Computed values

r2SCAN + a Boltzmann size-effect model run on L12 Al3Lu, (110)-oriented single crystal, current direction [001], completely diffuse boundary scattering at the surfaces (remark: not checked against measurements; its bulk resistivity comes from a calculation that missed its lab check) finished: thin-film resistivity at 295 K and 5 nm thickness = 22.5 micro-ohm cm, thin-film resistivity at 295 K and 10 nm thickness = 14.9 micro-ohm cm, thin-film resistivity at 295 K and 20 nm thickness = 10.8 micro-ohm cm
ωB97X-D3(BJ) run on gaseous SnH2Br⁺, singlet, cation of: bromodihydridotin finished: Hirshfeld charge on Sn = 0.88 e, Hirshfeld atomic charge of each H = 0.03 e, Hirshfeld charge on Br = 0.07 e